* GaYN2 (space group P-4m2): PBE+D3(BJ) direction-averaged hole mass m$_h$ (harmonic mean) 1.449 mₑ, G$_{VRH}$ 32.89 GPa, VRH-averaged elastic modulus E 91.12 GPa, C$_{11}$ 218.9 GPa, C$_{12}$ 64.55 GPa